Computed values

Formula	Symmetry	Case	Theory	Result
FeB-type TiSi	Pnma	Ag substituting for Ti, 1 in 16	r2SCAN+SOC	mean density of states in a window of roughly ±0.4 eV centred on E_F 0.431 states/eV per atom
tetragonal Y5Bi4Se	I4/m	-	r2SCAN	unit cell dimension a 9.822 angstrom; c-axis length 6.239 angstrom